r2SCAN+rVV10 gives AlInHgTe2Se2 in P1, #1 a mean Hg Bader volume of 27.6 Å3, a mean In Bader volume of 22.6 Å3, a mean Al Bader volume of 7.4 Å3, a mean Te Bader volume of 41.5 Å3 and a mean Se Bader volume of 35.3 Å3.

r2SCAN meta-GGA gives Al4ZnCu in I41/amd, #141 a mean Cu Bader volume of 29.0 Å3, a mean Zn Bader volume of 28.5 Å3 and a mean Al Bader volume of 10.2 Å3.

r2SCAN meta-GGA gives Y2B5 in C2/c a mean Y Bader volume of 16.3 Å3 and a mean B Bader volume of 11.1 Å3.

r2SCAN+rVV10 gives RuCs2Cl6 in Fm-3m, #225 a mean Cs Bader volume of 34.6 Å3, a mean Ru Bader volume of 12.5 Å3 and a mean Cl Bader volume of 29.3 Å3.

r2SCAN meta-GGA predicts that GaFeMnCr in I-4m2, #119 has a mean Cr Bader volume of 12.0 Å3, a mean Mn Bader volume of 12.6 Å3, a mean Fe Bader volume of 13.5 Å3 and a mean Ga Bader volume of 15.0 Å3.

r2SCAN meta-GGA predicts that La2Mo2C3 in P21/c has a mean La Bader volume of 21.3 Å3, a mean Mo Bader volume of 15.3 Å3 and a mean C Bader volume of 13.9 Å3.

r2SCAN meta-GGA gives Cr4HfSc in F222, #22 a mean Sc Bader volume of 11.8 Å3, a mean Hf Bader volume of 18.6 Å3 and a mean Cr Bader volume of 18.1 Å3.

r2SCAN meta-GGA gives Zn7Cr in Fm-3m, #225 a mean Cr Bader volume of 12.7 Å3 and a mean Zn Bader volume of 14.3 Å3.

r2SCAN meta-GGA gives RhAuF5 in C2/c, #15 a mean Au Bader volume of 20.6 Å3, a mean Rh Bader volume of 12.0 Å3 and a mean F Bader volume of 13.6 Å3.

r2SCAN meta-GGA predicts that SnCs in I41/acd, #142 has a mean Cs Bader volume of 43.9 Å3 and a mean Sn Bader volume of 49.7 Å3.

r2SCAN meta-GGA predicts that Ga2Au4Zr in R-3m, #166 has a mean Zr Bader volume of 13.9 Å3, a mean Au Bader volume of 22.4 Å3 and a mean Ga Bader volume of 13.0 Å3.

r2SCAN+rVV10 gives BaSrNI in R-3m a mean Ba Bader volume of 27.7 Å3, a mean Sr Bader volume of 19.7 Å3, a mean N Bader volume of 23.0 Å3 and a mean I Bader volume of 44.8 Å3.